DFT results

HISS gives Ni₂Co₂Mn (C2/m) a density of states N(E) averaged over approximately E_F ± 0.4 eV of 0.296 states/eV per atom, a spin polarization ratio near the Fermi energy of -28.64 % and a max. atomic spin moment m_s of 4.160 μ_B.